cubic Ag2O (space group Pn-3m) by PBE => formation energy from the elements -0.12 eV/atom; vs experiment: formation enthalpy = -0.107 eV/atom (298.15 K)
monoclinic Se1 Sn1 Te1 Zn1 (space group Pm) by revTPSS (remark: doubtful: it includes the strain energy of another functional's geometry) => formation energy from the elements -0.32 eV/atom
tetragonal Hg5 Se4 Te1 (space group I-4m2) by PBEsol+D3(BJ) => formation energy from the elements -0.11 eV/atom
tetragonal As2 Li5 Mo1 N1 (space group P4/mmm) by PBEsol => formation energy from the elements -0.52 eV/atom
trigonal C1 Ca2 O1 Sr1 (space group P3m1) by SevenNet-l3i5 (machine-learned potential) => formation energy from the elements -0.84 eV/atom
orthorhombic Ni3 O8 Pb1 Te1 (space group Fdd2) by PBE+U => formation energy from the elements -1.17 eV/atom
monoclinic O3 Y2 (space group P2₁/m) by vdW-DF-cx => formation energy from the elements -3.88 eV/atom; vs experiment: O3 Y2 (Ia-3): formation enthalpy = -1900 kJ/mol (298 K)
LiPtAuGa (space group F-43m) by TPSS => formation energy from the elements -0.43 eV/atom
cubic BaTiO₃ (space group Pm-3m) by PBE => formation energy from the elements -3.08 eV/atom; vs experiment: BaTiO3 (tetragonal, P4mm): formation enthalpy = -1641 kJ/mol
monoclinic Al3 As3 Ga2 N2 (space group Cm) by PBEsol (remark: doubtful: it includes the strain energy of another functional's geometry) => formation energy from the elements -0.43 eV/atom
orthorhombic C1 N1 Ta1 V1 (space group Pmm2) by PBE => formation energy from the elements -0.63 eV/atom
cubic Ir2 Ti1 Zn1 (space group Fm-3m) by PBE => formation energy from the elements -0.69 eV/atom
tetragonal Ba1 P2 Pd2 (space group P4/mmm) by PBEsol => formation energy from the elements -0.86 eV/atom
tetragonal Li4 O4 W1 (space group I4/m) by revTPSS (remark: doubtful: it includes the strain energy of another functional's geometry) => formation energy from the elements -1.88 eV/atom
hexagonal Bi1 Sn1 (space group P6₃/mmc) by r2SCAN => formation energy from the elements 0.13 eV/atom
trigonal Hg6 S2 Se3 Te1 (space group P3m1) by PBEsol => formation energy from the elements -0.16 eV/atom
monoclinic Al1 B3 P4 (space group C2/m) by PBE+D3(BJ) => formation energy from the elements 0.04 eV/atom
trigonal Mo1 S2 Se2 Sn1 (space group P3m1) by LDA (remark: doubtful: it includes the strain energy of another functional's geometry) => formation energy from the elements -0.47 eV/atom
zinc-blende CdTe (space group F-43m) by r2SCAN => formation energy from the elements -0.56 eV/atom; vs experiment: formation enthalpy = -102 kJ/mol (293 K)
tetragonal Co2 Cu1 Mo1 (space group P4/mmm) by PBE => formation energy from the elements 0.20 eV/atom
tetragonal O6 Rb1 Ru2 Sc1 (space group P4/mmm) by SevenNet-l3i5 (machine-learned potential) => formation energy from the elements -1.41 eV/atom
trigonal Hf2 S1 Se1 Te2 (space group P3m1), P3m1 chemical order, 10% hetero-pairs by optB88-vdW (remark: doubtful: it includes the strain energy of another functional's geometry) => formation energy from the elements -1.22 eV/atom
Ti3CN (space group R-3) by WC (remark: doubtful: it includes the strain energy of another functional's geometry) => formation energy from the elements -1.17 eV/atom
hexagonal Bi1 Ti3 (space group P6₃/mmc) by r2SCAN => formation energy from the elements -0.13 eV/atom